Simulation summary

When Co3 Fe2 Ge1 in P-3m1 is calculated with LDA, the density of states within about 0.4 eV of the Fermi level is 1.139 states/eV per atom, the spin polarisation near the Fermi level is -59.91 % and the largest spin moment on one atom is 2.540 μB.